Computed values

With r2SCAN+rVV10, we obtain for GeSi (P-6m2) a formation energy from the elements of 0.03 eV atom⁻¹. Calculations on MgTe2 (Pnnm) with r2SCAN+rVV10 yield a formation energy from the elements of -0.67 eV atom⁻¹. Calculations on TiCl3F (I41/a) with r2SCAN meta-GGA yield a formation energy from the elements of -2.25 eV atom⁻¹. With r2SCAN meta-GGA, we obtain for Cs10Si4Te3 (P1) a formation energy from the elements of -0.69 eV atom⁻¹.